PBEsol gives A15 Nb3Al an average volume per atom of 17.0 Å3/atom.